Calculated properties

intermetallic ScPdAgGa in F4̄3m, #216 by r2SCAN -> absorption of a small sphere in water (400 to 700 nm) 22 μm²/μm³, absorption of a small sphere in water (700 to 1350 nm) 5.5 μm²/μm³
intermetallic CaMg₄Ga₂ in Cmmm, #65 by r2SCAN -> absorption of a small sphere in water (400 to 700 nm) 14 μm²/μm³, absorption of a small sphere in water (700 to 1350 nm) 4.8 μm²/μm³
Rh5CuZn6 in Immm by r2SCAN -> absorption of a small sphere in water (400 to 700 nm) 19 μm²/μm³, absorption of a small sphere in water (700 to 1350 nm) 6.5 μm²/μm³
Cu2PtGa in P4/mmm by r2SCAN -> absorption of a small sphere in water (400 to 700 nm) 19 μm²/μm³, absorption of a small sphere in water (700 to 1350 nm) 4.4 μm²/μm³